Computed values

compound, space group, case, functional, remark, result
Ti2TaNbCu8, #12, "under biaxial strain of +2% in the (010) plane, other dimensions fixed", r²SCAN, -, lowest optical phonon at the zone centre (negative if imaginary) 79.40 cm⁻¹
SrNbNO2, Ima2, -, HSE06, -, lowest optical phonon at the zone centre (negative if imaginary) -76.76 cm⁻¹
FeSi-type CoSi, -, -, GFN1-xTB (tight binding), -, lowest optical phonon at the zone centre (negative if imaginary) 167.2 cm⁻¹
Cs4TlBr5, #79, -, PBEsol, -, lowest optical phonon at the zone centre (negative if imaginary) 28.28 cm⁻¹; mean electronic relative permittivity 2.982; long-wavelength refractive index (mean over directions) 1.727; birefringence (extraordinary less ordinary index) -0.006
PdCu, #123, same cell size and shape as AuCu, AM05, -, lowest optical phonon at the zone centre (negative if imaginary) 146.8 cm⁻¹
TaSiGe, #153, -, PBEsol, -, lowest optical phonon at the zone centre (negative if imaginary) 90.91 cm⁻¹
ZrMoS4, #8, -, GFN1-xTB (tight binding), doubtful: it relaxed to a cell whose proportions differ from the given one's by over 8%, lowest optical phonon at the zone centre (negative if imaginary) 96.70 cm⁻¹
WC-type NbN, -, strained +4.5% in shear between [11-20] and [1-100], PBEsol, -, lowest optical phonon at the zone centre (negative if imaginary) 520.5 cm⁻¹